Q: What does DFT-r2SCAN give for Br at a vacancy trap on the N sublattice of molybdenum mononitride (space group Pnma) (Br next to 6 Mo and 8 N) (remark: not checked against measurements; the small cell strains the interstitial, raising its energy)?
A: The E_b of interstitial Br to the vacancy (no ZPE, E_b > 0 for attraction) is 4.06 eV and the interstitial Br–vacancy binding energy including zero-point energy (positive = attractive) is 4.05 eV.

Q: What does PBEsol on rescaled r²SCAN geometries give for Br at a vacancy trap on the Os sublattice of OsAl (space group Pm-3m) (Br next to 8 Al and 6 Os) (remark: not checked against measurements; the small cell strains the interstitial, raising its energy)?
A: The E_b of interstitial Br to the vacancy (no ZPE, E_b > 0 for attraction) is 6.01 eV and the energy released when the vacancy captures an interstitial Br atom (positive if exothermic, with r²SCAN zero-point correction) is 6.04 eV.

Q: What does r²SCAN+rVV10 on rescaled r²SCAN geometries give for Br at a vacancy trap on the Sc sublattice of scandium trialuminide (space group Pm-3m) (Br next to 12 Al) (remark: not checked against measurements)?
A: The E_b of interstitial Br to the vacancy (no ZPE, E_b > 0 for attraction) is 2.48 eV and the energy released when the vacancy captures an interstitial Br atom (positive if exothermic, with r²SCAN zero-point correction) is 2.48 eV.